Calculated properties

Q: What does DFT-PBEsol give for chlorine interstitial at the 60-degree dislocation with a 1/2⟨110⟩ Burgers vector in metallic rhodium (space group Fm-3m, cubic) (dislocation with b = 1/2⟨110⟩ lying along ⟨110⟩ in the (111) slip plane, defect–image distance 8.0 Å along the line)?
A: The shortest interatomic distance to Cl in the bulk crystal is 2.13 Å and the Löwdin atomic charge on Cl (bulk) is 0.61 e.